compound; case; functional; remark; result
a-Al2O3 slab with 7.2 surface OH per nm²; reaction Hf(OiPr)4 → Hf(OiPr)3* + OiPr* (Hf(OiPr)4 = tetraisopropoxohafnium), simulation cell cross-section 2.22 nm²; r²SCAN+rVV10; "an unconfirmed saddle; one patch of a glass that a learned potential made; other bonds change too; the saddle may be that of another motion; the slab has a lower form"; "Bader charge of the reacting Al atom at the transition state 2.60 e; Bader charge of the reacting Hf atom at the transition state 2.73 e"
AlN(10-10) with each surface Al terminated by one F and each surface N by one H; etch step *AlF + *NH + HCl(g) → *AlF-Cl + *NH-H (HCl splitting its H-Cl bond over AlF and NH), supercell cross-section 0.93 nm²; r²SCAN+rVV10; charges from the smooth valence density; "Bader charge of the reacting Al atom at the transition state 2.45 e; Bader charge of the reacting N atom at the transition state -1.95 e; Bader charge of the reacting Cl atom at the transition state -0.68 e; Bader charge of the reacting H atom at the transition state 0.46 e"